* zero-bias MIM junction of FE HfO2(111) (Pca2_1) with Ru(0001) on both sides, 6 cation planes thick, hcp Ru strained to fit the film, abrupt single-domain model, polarization counted from cubic fluorite, with 1 O added for each outermost cation at its top interface, polarized toward the top interface, at the interface that the polarization points toward: r2SCAN+rVV10 (remark: not checked against measurements) interface distance d from the film's terminal cations to the electrode's first atomic layer 3.47 Å, out-of-plane buckling of the electrode's atomic layer adjacent to the film 0.19 Å, Bader charge per unit area of the electrode half nearer the interface 6.70 e/nm², mean Bader charge on the outermost oxygen atoms of the film -1.13 e, z(outermost O) − z(outermost cations) in the film (z pointing outward) 2.21 Å
* cubic Y2O3 [Ia-3], Fe on Y's site, on the Y site with 6 O neighbours at a mean 2.28 Å, net spin 5 μB at charge 0 and 4 μB at charge -1: HISS (remark: such values missed their lab check) vertical emission energy for radiative electron capture at charge state 0 1.50 eV, vertical optical transition energy for electron ionization at q = -1 4.20 eV
* CH3CH2O* on Ir(111) at an EtCp precoverage of 1.9 nm⁻², 1.61 nm² of surface per periodic cell: optB88-vdW//rev-vdW-DF2 (remark: the same calculation in rev-vdW-DF2 missed its lab check on clean surfaces) formation energy relative to CH4(g), H2O(g) and H2(g) 1.40 eV
* gas-phase insertion NbH3Cp2 + SiF2 → NbH2(SiHF2)Cp2: PBE0-D3(BJ)//ωB97X-D3(BJ) (remark: the same calculation in ωB97M-V missed its lab check on transition metals' reaction enthalpies) enthalpy of reaction at 298 K -221.4 kJ/mol
* hydroxylated monoclinic ZrO2(-111) surface (4.5 bridging OH/nm²), surface O atom (bonded to H and Zr, and to Hf of the adsorbate; 0.3 Å above the adsorbate-free surface's top heavy atom) beside intact adsorbed Hf(NEtMe)4, θ = 0.75 nm⁻²: PBEsol ΔSCF on r2SCAN+rVV10 geometries (remark: its lab check passed, but had no case like this; at best metastable, as a reacted form is lower; a bond of the surface opens) BE(O 1s) relative to E_vac of the surface prior to adsorption (single-line experimental calibration) 536.21 eV, O 1s CLS relative to the substrate component 1.38 eV
* β-Si3N4 (0001) slab with 6.0 surface NH2 and 6.0 surface NH per square nanometer, etch step (*N)2(*NH)Si(NH2) + HF(g) + H2O(g) → (*N)2SiF(NH2)···*NH2 + H2O(g) (HF adding across the Si-N back bond (to *NH), with H2O as the proton's relay), simulation cell with a 1.50 nm² cross-section parallel to the surface: r2SCAN+rVV10 (remark: this method missed its lab check on barriers; a lower path may exist) activation barrier relative to the adsorbed state 1.31 eV, transition-state energy relative to the separated reactants -0.19 eV, reverse activation barrier relative to an intermediate 0.63 eV
* bare Ta(110) surface, ordered monolayer of the sulfonic acid C4H10O3S (R-SO3H → RSO3* + ½ H2, R = butyl), coverage 5.21 molecules nm⁻², 2 per surface cell: r2SCAN+rVV10 on rev-vdW-DF2 geometries (remark: not checked against measurements) ΔE_rxn per molecule (vs uncoated surface + gas, negative if favourable) -2.91 eV, bare-substrate work function 5.00 eV
* TiAl3 [I4/mmm], pair made of oxygen at an interstitial site and a vacant titanium site, D0_22 structure: r2SCAN + defect scattering theory (remark: not checked against measurements) direction-averaged residual resistivity per atomic percent in the dilute limit 39.5 μΩ cm per at.%, specific residual resistivity along the a axis (dilute limit) 36.0 μΩ cm per at.%, residual resistivity increase per at.% of defects along [001], dilute limit 46.6 μΩ cm per at.%
* single W adatom at a square-microfacet (A-type) step on the Os(0001) surface: r2SCAN+rVV10 d_NN(Os) at the step foot 2.46 Å, QTAIM charge at the foot of the step 0.70 e, magnitude of the Hirshfeld spin moment at the step's foot 0.00 μB
* wurtzite BeO, migration of the argon interstitial, path: the lowest for long-range travel, charge 0: DFT-PBEsol (remark: a rival form or path lies close; not checked against measurements) volume of migration, defined as +∂E_m/∂p -0.7 Å^3, slope of migration energy vs. tensile biaxial strain in the (001) plane -267 meV/%, lower limit over orientations of the slope of hopping barrier versus tensile strain, uniaxial loading along [100] -147 meV/%, upper limit over orientations of the slope of hopping barrier versus tensile strain, uniaxial loading along [100] -3 meV/%
* AlAs [F-43m], B substituting for Al at the As core of a 30° Shockley partial, Burgers vector 1/6⟨112⟩, line along ⟨110⟩, glide plane (111), core structure: glide set, with its core atoms paired along the line, one defect per 16.1 Å of line: DFT (r2SCAN) (remark: this method missed its lab check in Si) binding energy to the dislocation (positive = attractive) at a Fermi level 0.69 eV above the VBM 0.31 eV, binding energy to the dislocation (positive = attractive) at a Fermi level 1.05 eV above the VBM 0.35 eV
* a-In–Ga–Zn–O with cation ratio In:Ga:Zn = 1:4:1, Zn atom (bonded to 3 O; to 4 O without the defect; 1.80 Å from the defect) at an O vacancy (charge 0; the missing O was bonded to 1 In, 2 Ga and 1 Zn; nearest metals Ga at 1.5 Å, Zn at 1.8 Å, In at 2.3 Å, Ga at 2.8 Å and Zn at 3.1 Å): HSE06 on r2SCAN geometries (remark: such values missed their lab check; a learned potential made the glass) QCC C_Q for Zn-67 -11.4 MHz
* Si0.5Ge0.5(100) surface with OH bound to the Si atom and H to the Ge atom of each dimer, on alternating sides of the row, C atom (in C2H5Zn; bonded to 3 H and C) of the adsorbed product of the step O-H* + ZnEt2 → O-ZnEt* + C2H6, θ = 0.82 nm⁻²: HSE06 ΔSCF on r2SCAN+rVV10 geometries (remark: its lab check passed, but had no case like this; one random arrangement of the alloy; the product may have lower forms) BE(C 1s) relative to E_vac of the surface prior to adsorption (single-line experimental calibration) 289.73 eV
* a-In–Ga–Zn–O with cation ratio In:Ga:Zn = 3:1:1, O atom (bonded to 2 In and 1 Zn; 3.80 Å from the defect) at an O vacancy (charge +2; the missing O was bonded to 2 In and 1 Ga; nearest metals Ga at 1.7 Å, In at 2.1 Å, In at 2.3 Å, In at 3.2 Å and Ga at 3.3 Å): DFT (r2SCAN) (remark: such values missed their lab check; a learned potential made the glass) C_Q(¹⁷O) 5.01 MHz, quadrupole asymmetry parameter η 0.88
* gas-to-solid reaction forming one MoSi2(s) from MoI4(g) and 6 Si2Cl6(g), with 6 SiCl4(g) and 4 SiCl3I(g) as by-products: RPBE//rev-vdW-DF2 (remark: this method missed its lab check, putting depositions too far uphill) ΔE_elec of reaction -3.15 eV, free energy of reaction, ΔG_r, at 200 °C and a partial pressure of 1 bar for each gas -4.79 eV, free energy of reaction, ΔG_r, at 300 °C and a partial pressure of 1 bar for each gas -5.09 eV, free energy of reaction, ΔG_r, at 400 °C and a partial pressure of 1 bar for each gas -5.37 eV
* layered hexagonal (held flat) AlN with Ca on 16.7% of the cation sites and Si on 16.7% of the cation sites, clamped to the wurtzite phase's (0001) plane at +3% biaxial strain, one quasi-random Al32Ca8Si8N48 cell: r2SCAN+rVV10 (remark: not checked against measurements) energy relative to the wurtzite film 312.3 meV per formula unit
* hydroxylated (-111) surface of monoclinic HfO2 with 2.3 terminal and 2.3 bridging OH groups per nm², Si atom (in C2H6ClSi; bonded to 2 C and Cl, and to O of the surface) of reacted SiMe2Cl2 (split into C2H6ClSi (on Hf and O) and Cl (on Hf)), θ = 0.76 nm⁻²: PBEsol ΔSCF on r2SCAN+rVV10 geometries (remark: its lab check passed, but had no case like this; other products may be lower) BE(Si 2p3/2) relative to E_vac of the surface prior to adsorption (single-line experimental calibration) 106.54 eV
* tetragonal phase of ZrO2 (space group P42/nmc) with N and Cl substituted on 1.56% and 1.56% of the anion sites, respectively, no external stress, supercell composition Zr32O62NCl: r2SCAN+rVV10 (remark: not checked against measurements; the tetragonal cell is distorted, and is tetragonal only on average) Hill average of the bulk modulus, K_H 171 GPa, VRH shear modulus 57 GPa
* sapphire (Al2O3), beryllium substitutional on aluminum, total spin moment of 3 μB in the +2 charge state and 2 μB in the +1 charge state: DD-r2SCAN + one-dimensional multiphonon theory with HSE06 coupling (remark: the spin is unsure; the carrier changes its orbital on the way; such values missed their lab check badly, and real capture can be far faster) hole capture cross section by direct multiphonon emission at 300 K for the defect in charge state +1 2.2e-17 cm²
* clean Si(111)-2×2, adatom reconstruction, reaction Si3H8(g) → Si2H5* + SiH3* (dissociative adsorption; Si2H5 goes to the Si adatom and SiH3 to the Si rest atom) at an adatom and the nearest rest atom (bare Si and bare Si), calculated in a cell of 1.54 square nanometers: rev-vdW-DF2//r2SCAN+rVV10 (remark: r2SCAN+rVV10 missed its lab check on barriers) energy barrier relative to the adsorbed reactants 0.48 eV, transition-state energy relative to the separated reactants -0.08 eV, reverse activation energy 1.96 eV, overall energy barrier (largest rise from any state to a subsequent one) 0.48 eV
* ligand-exchange pathway from IrHF5 + BH3 to IrH2F4 + BH2F in the gas phase: ωB97M-V//ωB97X-D3(BJ) (remark: not checked against measurements; a species has a lower, rearranged form; strong spin-orbit coupling is left out) enthalpy of reaction at 298 K -307.6 kJ/mol, ΔG of reaction at 100 °C and 1 bar -314.1 kJ/mol, ΔG of reaction at 200 °C and 1 bar -316.0 kJ/mol, ΔG of reaction at 300 °C and 1 bar -318.0 kJ/mol, ΔG of reaction at 400 °C and 1 bar -319.9 kJ/mol
* cleavage of the Si-N bond in Si(NH2)F2-NHSiH3 (Si3N4 cluster model) by aqueous HF in the presence of HCl, associative reaction path, 1 M etchant as a preformed complex, 3 added explicit waters: DLPNO-CCSD(T)/CBS//B3LYP-D4 plus ωB97M-V/SMD solvation (remark: this method missed its lab check; probably overstates the barrier, as another protonated group would leave first; ωB97M-V's Si-N barriers are far below those from measured etch rates) ΔG‡ at 25 °C (maximum rise in G from the reactants or any prior minimum) 62.4 kJ/mol, log₁₀(k_TST/s⁻¹) per bond (25 °C, [preassociated etchant] = 1 M) 1.9
* the second transition state in the aqueous cleavage of the Si-O bond of Si(CH3)(OH)2-OSiH3 (a cluster model of a low-k organosilicate) by acid hydrolysis with H3O⁺, 1 further explicit water, etchant at 1 mol/L, associative path; at this point: Si-O breaks and H transfer: B3LYP-D4/C-PCM distance between the central Si and the leaving O 2.248 Å, magnitude of the imaginary vibrational frequency 110 cm-1
* hydroxylated (101) face of α-cristobalite SiO2 with 4.9 OH nm⁻² present as single silanols, band of the rock of CH2 bonded to C and Ru (mixed with the wag of CH2 bonded to C and Ru; one mode per cell) at the reacting site after the step O-H* + Ru(EtCp)(dmpd) → O-Ru(dmpd)* + EtCpH (dmpd = 2,4-dimethylpentadienyl), cell covering 1.6 square nanometres: DFT-PBEsol (remark: not checked against measurements; the product may have lower forms) out-of-plane IR intensity per cell 11 km/mol
* 4H-SiC [P6_3mc], selenium substitutional on carbon, 4H crystal, hexagonal (h) carbon lattice site, Q = +1, electron spin 1/2, roughly Cs defect geometry: PBEsol on HSE06 geometries N↑ − N↓ summed over all C atoms 0.29 electrons, N↑ − N↓ summed over all Se atoms 0.02 electrons, N↑ − N↓ summed over all Si atoms 0.69 electrons
* Al diffusion along the coincidence interface of Cu(111) with Si-terminated 3C-SiC(111), matched at 13:9 surface cells, rotated by 13.9°, SiC strained by -1.4% and -1.4%: DFT-PBEsol (remark: the same calculation in r2SCAN missed its lab check; an idealized interface) activation energy for migration of the Al–vacancy pair on Cu sites along [-101] 0.74 eV, activation energy for migration of the Al–vacancy pair on Cu sites along [1-21] 0.74 eV
* hexagonal La2O3, pair made of a fluorine substitutional on oxygen and a hafnium substitutional on lanthanum, charge +2, on the O site with 6 La at 2.73 Å, atom: O with 1 Hf at 2.20 Å, 4 La at 2.60 to 2.80 Å and 2 O at 2.72 to 2.80 Å, 2.2 Å from the defect: HSE06 ΔSCF on r2SCAN geometries (remark: such values missed their lab check) O 1s XPS chemical shift vs. the equivalent site in the defect-free crystal 0.45 eV, O 1s XPS chemical shift vs. the mean of all oxygen sites in the defect-free crystal 0.19 eV
* gas-phase abstraction NbH3Cp2 + Cl → NbH2Cp2 + HCl: r2SCAN-D4//ωB97X-D3(BJ) (remark: the same calculation in ωB97M-V missed its lab check on transition metals' reaction enthalpies) enthalpy of reaction at 298 K -174.9 kJ/mol
* wurtzite AlN with Zn on 8.33% of the cation sites and Ti on 8.33% of the cation sites, (0001) film at +3% biaxial strain, one quasi-random Al40Zn4Ti4N48 cell, lowest unconstrained path found for polarization reversal in 48 formula units: DFT (r2SCAN) (remark: not checked against measurements) switching barrier E_b 66.2 meV per formula unit
* pristine InAs (110) facet, S atom (in SH; bonded to H, and to In of the surface) of the adsorbed product of the step H2S → SH* + H* (H2S dissociates at a bond to H), θ = 0.64 nm⁻²: r2SCAN ΔSCF on r2SCAN+rVV10 geometries (remark: its lab check passed, but had no case like this; the product may have lower forms) BE(S 2p3/2) relative to E_vac of the surface prior to adsorption (single-line experimental calibration) 166.01 eV
* rutile TiO2 codoped with 1 Y_Ti and 1 Cl_O per 16 f.u., lowest-energy config. found, stress = 0, SG Cm, ideal rutile axes, a ≤ b: DFT-PBEsol (remark: not checked against measurements; the rutile cell can't hold a distortion that may lower it; the cell is polar, so this may be a frozen ferroelectric's response; undoped rutile TiO2 comes out much too soft; includes local shifts around the defects) ionic polarisation (point-charge model, formal valences) 23.4 μC cm⁻²
* α-PbO2-type TiO2 with 1 Ce for Ti in 16 formula units, stress-free: r2SCAN+rVV10 (remark: this method missed its lab check; the rutile cell can't hold a distortion that may lower it; these methods wrongly put other TiO2 phases below rutile; the α-PbO2-type cell's phonons weren't tested) energy relative to rutile -50.2 meV per formula unit